Simulation summary

LiPSeS₂ (space group #12)
functional: r²SCAN
ΔHf: -0.63 eV per atom

KInGeO₄ (space group #11)
functional: r²SCAN
ΔHf: -1.81 eV per atom

LiSr₂AlSi₂ (space group #72)
functional: r²SCAN
ΔHf: -0.49 eV per atom

Sc₆As₃SeS₂ (space group #12)
functional: r²SCAN
ΔHf: -1.83 eV per atom

BaCuSe₂ (space group #129)
functional: r²SCAN+rVV10
ΔHf: -1.32 eV per atom

BaLa₃Ir (space group #12)
functional: r²SCAN
ΔHf: -0.37 eV per atom

W3BC (space group Cmcm)
functional: r²SCAN
ΔHf: -0.15 eV per atom

Y₂IrCu (space group #11)
functional: r²SCAN
ΔHf: -0.64 eV per atom